Simulation summary

Formula & Space group & Functional & Theoretical lowest direct bandgap [eV] \\
\hline
rhombohedral GeTe & - & HSEsol & 0.726 \\
AgNO2 & No. 44 & GW (G₀W₀@PBE) & 3.551 \\